Computed values

DFT-HSE06 gives O 1s in La<sub>2</sub>SiO<sub>5</sub> [C2/c] a binding energy E<sub>B</sub> (E<sub>VBM</sub> = 0) of 526.58 eV.